First-principles data

r2SCAN+U and HSE06 run on MgFeVP4O14 (P1) finished: static dielectric constant = 7.4
HSE06 + spin-orbit coupling run on ximengite (BiPO4), holes finished: Seebeck coefficient at 600 K (doping 1e+18 per cm³) = 782 μV/K, Seebeck coefficient at 600 K (doping 1e+19 per cm³) = 583 μV/K, Seebeck coefficient at 600 K (doping 1e+20 per cm³) = 385 μV/K, Seebeck coefficient at 600 K (doping 1e+21 per cm³) = 192 μV/K